First-principles data

Crystal  Space group  Method  Remark  Formation energy [eV/atom]
HfTi2Si3  C2/c  SCAN  doubtful: it includes the strain energy of another functional's geometry  -0.77